Simulation summary

1. a-InGaZnO4 with interstitial H, sample #7, 168 atoms: DD-PBE0 + transition-state theory with r²SCAN prefactors (remark: a learned potential made the glass; the activation energy is too high, to judge by measurements) Arrhenius Ea of defect diffusivity D, charge +1, 100–400 °C 1.18 eV, log₁₀(D₀ / cm² s⁻¹) for charge state +1, 100–400 °C -1.7